Simulation summary

Formula	Space group	System	Functional	Lowest Γ-point phonon frequency excluding acoustic modes (imaginary reported as negative) [cm-1]
hexagonal Y$_{2}$ScAlO$_{6}$	P$\bar{6}$m2, No. 187	+1% equibiaxial strain in (0001), other strain components zero	r2SCAN	104.6
Al4P3As	Amm2	-	PET-OMAD-S+D3(BJ) (machine-learned potential)	71.69
hexagonal InY$_{6}$Li	P$\bar{6}$m2, No. 187	-	vdW-DF2	-47.66
tetragonal CdCuO$_{2}$	P4/mmm, No. 123	-	PET-OMat-S (machine-learned potential)	-62.81